First-principles data

## SnGe6Se5Te2 (space group Imm2, #44)
r2SCAN results
energy of formation: -0.14 eV/atom

## MoFe3Ir12 (space group P4/mmm)
HSE12 results
remark: not the ground state
density of states within about 0.4 eV of the Fermi level: 0.440 states/eV per atom
spin polarisation near the Fermi level: 16.15 %
largest spin moment on one atom: 3.795 μB

## MoCr (space group Pm-3m, #221), (110) facet, slab thickness = 6.3 Å
MS-PBEl results
remark: doubtful: it includes the strain energy of another functional's geometry
surface energy: 3.26 J/m2

## LaPtRhGe2 (space group P4/nmm, #129)
r2SCAN+SOC results
volume: 19.0 Å³/atom